Task: estimate the transition-state theory on HSE06-D3(BJ)//r2SCAN+rVV10 result for the reaction C2H2N3* + H2O → triazole + OH* at a full inhibitor layer of 1,2,4-triazole (bound by triazole + OH* → C2H2N3* + H2O; 3.4 per nm²) on amorphous SiO₂ with 4.1 OH/nm² (1.45 nm² surface unit cell, gas-phase pressure of 10 Pa) (remark: r2SCAN+rVV10 missed its lab check on layers' densities and losses; one patch of a glass that a learned potential made; the loss may only thin the layer; the slab has a lower form).
Answer: log10 of net reaction events per site per second at 150 °C, disregarding competing reactions 3.7, log10 of net reaction events per site per second at 250 °C, disregarding competing reactions 3.1, log10 of net reaction events per site per second at 350 °C, disregarding competing reactions 2.7 and log10 of net reaction events per site per second at 450 °C, disregarding competing reactions 2.4

Task: estimate the transition-state theory on ωB97M-V//r2SCAN+rVV10 result for the reaction NH2* + Hthd → thd* + NH3 (Hthd = 2,2,6,6-tetramethyl-3,5-heptanedione (enol)) on NH₂/NH-terminated amorphous Si₃N₄ (4.3 NH₂/nm², 4.3 NH/nm²) (2.33 nm² surface unit cell, gas-phase pressure of 10 Pa) (remark: r2SCAN+rVV10 missed its lab check on sticking probabilities; a higher saddle may lie on the way; an upper limit; its edge-sharing tetrahedra may be unusually reactive; one patch of a glass that a learned potential made; the slab has a lower form).
Answer: log10 of net reaction events per site per second at 150 °C, disregarding competing reactions -5.2, log10 of net reaction events per site per second at 250 °C, disregarding competing reactions -4.7, log10 of net reaction events per site per second at 350 °C, disregarding competing reactions -4.3 and log10 of net reaction events per site per second at 450 °C, disregarding competing reactions -4.0